Computed values

BeLiP in P63mc, hexagonal, start: r²SCAN, carriers: both; G0W0@r2SCAN, with spin-orbit coupling where it matters, at 300 K; DOS mass of electrons mde from G0W0 quasiparticle bands 2.37 m_0; G0W0 hole density-of-states effective mass 0.44 m_0
Ni2CaSi2 in I4/mmm, tetragonal; r²SCAN; total magnetic moment per atom 0.00 Bohr magnetons per atom
Tl2Ba2Bi2Mg11F34 in P-1, temperature: 300; Boltzmann equation in PET-MAD, on a structure that the potential relaxed and DFT didn't; Tr(κL)/3 at 300 K (BTE, ML interatomic potential) 1.10 W m-1 K-1; highest principal lattice thermal conductivity at 300 K from the Peierls–Boltzmann equation with a machine-learned force field 1.19 W m-1 K-1; phonon thermal conductivity κph in the direction where it is lowest, from the Boltzmann equation with an ML potential at 300 K 0.98 W m-1 K-1; κL anisotropy (max/min) at 300 K from the phonon BTE with an ML potential 1.21; κL,avg (300 K, isotopically pure, BTE, MLIP) 1.10 W m-1 K-1; mean relative phonon linewidth at 300 K (BTE, machine-learning potential) 4.29 %
VMgO3 in Pnma, orthorhombic; r2SCAN+U; shear elastic modulus 115 GPa; Young's modulus 290 GPa
BiLa3O7 in Cmcm, orthorhombic; HSE; ΔHf -2.75 eV atom⁻¹
AgNbO3 in R3c; at 0 K, r2SCAN; maximum clamped Pockels coefficient r^S 34.78 pm/V; n³r^S in the optimum orientation 498.7 pm/V; max. n³r^S/ε (ε parallel to the field) 12.54 pm/V
HfTiRu2 in Fm-3m, spin-orbit: if heavy; the bands' velocities (r2SCAN, with PBEsol's spin-orbit correction); r²SCAN intraband plasma frequency with spin-orbit coupling correction, if any 3.08 eV
AlGaCuNb in Pmmm, orthorhombic, spin-orbit: if heavy; r²SCAN; ρ(300 K) for 8 nm × 8 nm wire (r2SCAN, SOC-corrected where applicable) 28.7 μΩ cm
α-Al2S3 in P61, hexagonal; Boltzmann equation in r2SCAN; relative coherence contribution to the lattice thermal conductivity at 300 K (BTE, r2SCAN) 3.58 %; lattice thermal conductivity anisotropy ratio κ_max/κ_min at 300 K (BTE, r2SCAN) 1.19; lowest directional κL at 300 K (r2SCAN, phonon BTE) 6.87 W m-1 K-1; average relative linewidth ⟨Γ/ω⟩ at 300 K from the r2SCAN phonon Boltzmann equation 0.83 %; isotropic average of the lattice thermal conductivity at 300 K at the r2SCAN level 7.7 W m-1 K-1
Hf2Zr3N4 in P-3m1; r²SCAN; density ρ 9.57 g/cm^3; energy above the lowest-energy combination of other phases 39 meV atom⁻¹; cohesive energy per atom 7.17 eV atom⁻¹; N(EF) 0.45 per eV per atom
BiAsO3 in Pna21, orthorhombic; a learned potential, harmonic, on a structure that the potential relaxed and DFT didn't; wavenumber of the lowest-lying q = 0 optical phonon computed with an ML potential (negative for an unstable mode) 27 cm^-1; highest Γ-point phonon frequency without LO-TO splitting (machine-learning potential) 760 cm^-1; phonon ω_min over cell-doubling q (ML potential, < 0 if imaginary) 18 cm^-1; wavenumber of the largest imaginary mode from a machine-learned force field (written as negative, 0 if absent) 0 cm^-1; MLIP maximum phonon frequency 783 cm^-1; average phonon frequency from a machine-learning interatomic potential 323 cm^-1
ordered Na0.5Li0.5InSeS in P-3m1, trigonal; r2SCAN+rVV10; density ρ 4.72 g/cm^3; cohesive energy per atom 3.48 eV atom⁻¹
Cd2PI in P41212, tetragonal; HSE; theoretical lowest direct bandgap 2.13 eV; theoretical band gap including spin-orbit coupling 2.05 eV
TiCr3O6 in P1, triclinic; r2SCAN+U; ΔHf -2.55 eV atom⁻¹
SnGaSr in P63mc, hexagonal; LDA; ΔHf -0.59 eV atom⁻¹
Nb2O3F3 in I213; r²SCAN; theoretical energy band gap 0.00 eV
Sn2Li2Te3 in R-3m, rhombohedral; r2SCAN+rVV10; density ρ 5.30 g/cm^3; energy above the lowest-energy combination of other phases 42 meV atom⁻¹; cohesive energy per atom 3.13 eV atom⁻¹
AlInCdSiP4 in Pc, monoclinic; HSEsol; total magnetic moment per atom 0.00 Bohr magnetons per atom
Ir4Ge3Sb6Te3 in R-3, rhombohedral, (11-20) surface plane; r²SCAN (remark: may be polar); E_surf 1.11 J/m^2
Bi2Rb6O in R-3, rhombohedral; r²SCAN; density ρ 4.40 g/cm^3; energy above the lowest-energy combination of other phases 99 meV atom⁻¹; cohesive energy per atom 1.96 eV atom⁻¹
Al3Ni in Pnma, orthorhombic; r2SCAN, Reuss's bound at 300 K; r2SCAN Reuss-averaged bulk modulus at 300 K 119.1 GPa
ordered Zr0.75Ti0.25N in R-3m, rhombohedral; r2SCAN, for the best-conducting or the mean polarisation; lowest plasmon energy ħω_p (highest-conductivity or averaged polarization) 3.11 eV
Zr5BC4 in I4/m; r²SCAN; bulk modulus B0 215 GPa
Sn2OIF in Cccm, orthorhombic, gap: HSE06, wavelength: 248, period: 100, width: 30, height: 150; Meep, on r2SCAN with the gap of HSE06; WGP ER (λ = 248 nm) 44.9 dB; transmittance of the wire-grid polariser at a wavelength of 248 nm 40 %